First-principles data

HISS+SOC run on orthorhombic AgBiSF2 [Cmcm], (100) slab, 7.6 Å slab (remark: doubtful: it includes the strain energy of another functional's geometry) finished: surface energy per unit area = 0.13 J/m2
HSEsol run on tetragonal Ti3Ru2 [P4/mmm], (101) slab, 11.9 Å slab (remark: doubtful: it includes the strain energy of another functional's geometry) finished: surface energy per unit area = 3.10 J/m2
r²SCAN run on tetragonal VPt7 [I4/mmm], (100) slab, 9.7 Å slab finished: surface energy per unit area = 2.17 J/m2
HISS run on orthorhombic HfTi2VO8 [Immm], (001) slab, 9.9 Å slab (remark: doubtful: it includes the strain energy of another functional's geometry) finished: surface energy per unit area = 0.91 J/m2
PET-MAD-S 1.6 (machine-learned potential) run on Hf2RuZn [P4/mmm], (110) surface, 6.8 Å film finished: surface energy per unit area = 1.89 J/m2
r²SCAN run on tetragonal MnCo4Al5 [P4/mmm], (110) slab, 6.0 Å slab (remark: doubtful) finished: surface energy per unit area = 2.19 J/m2
HISS run on orthorhombic Mg4La2PtAg [Amm2], (010) slab, 4.4 Å slab (remark: doubtful: it includes the strain energy of another functional's geometry) finished: surface energy per unit area = 0.92 J/m2
HSE run on hexagonal LiAuC2 [P-6m2], (11-20) slab, 9.4 Å slab finished: surface energy per unit area = 0.24 J/m2
r²SCAN run on orthorhombic Nb6Mn5Ru [Immm], (001) slab, 12.9 Å slab finished: surface energy per unit area = 2.88 J/m2
r²SCAN run on cubic KBaSb [F-43m], (110) slab, 11.5 Å slab finished: surface energy per unit area = 0.37 J/m2
GGA-PBEsol run on trigonal CaZn2Bi2 [P-3m1], (10-11) slab, 3.5 Å slab finished: surface energy per unit area = 0.39 J/m2
HSE run on hexagonal LuCuAl [P-62m], (10-10) slab, 6.0 Å slab (remark: doubtful: it includes the strain energy of another functional's geometry) finished: surface energy per unit area = 1.65 J/m2